| Compound | Symmetry | System | Method | Remark | Result |
|---|---|---|---|---|---|
| tetragonal Ca4Ga2GeIr4Si | #107 | - | r2SCAN meta-GGA | - | cell volume per atom 20.5 Å³ per atom |
| tetragonal ordered Mg0.5Cd0.5Se | #123 | - | v2-sregTM | - | mean density of states in a window of roughly ±0.2 eV centred on EF 0.071 states/eV per atom |
| tetragonal Fe4GaTi3 | #123 | (001)-plane biaxial strain: +3% | r2SCAN meta-GGA | doubtful | mean density of states in a window of roughly ±0.2 eV centred on EF 0.514 states/eV per atom |
| orthorhombic ordered AlP0.875As0.125 | #42 | - | r2SCAN meta-GGA | - | cell volume per atom 20.8 Å³ per atom |
| rhombohedral Mg5Ni3O8 | #166 | ferromagnetic alignment | DFT-LDA | - | magnetization M 0.38 μB/atom |
| cubic P4Sn3 | #215 | - | AM05 | - | lowest photon energy hν with α ≥ 10 μm⁻¹ 1.507 eV; optical reflectance for 589 nm light 43.20 %; index of refraction at 589 nm 4.370; absorption index k at 589 nm 1.391; index of refraction at 193 nm 1.042; absorption index k at 193 nm 2.360 |
| rhombohedral GePb4Se4Te | #160 | - | DFT (PBEsol) | - | cell volume per atom 27.9 Å³ per atom |
| orthorhombic Fe2RuSc3Si3 | #38 | (001)-plane biaxial strain: -1.2% | DFT (PBEsol) | - | maximum distance from Sc to its first-shell neighbors 2.935 Å; strain along the (001) plane normal 0.927 % |